Computed values

Fe₁₃Ga₃ (Amm2, orthorhombic) was studied in SOGGA, where its density of states within about 0.4 eV of the Fermi level equals 0.823 states/eV per atom, its spin polarisation near the Fermi level equals -27.79 % and its largest spin moment on one atom equals 2.496 μB.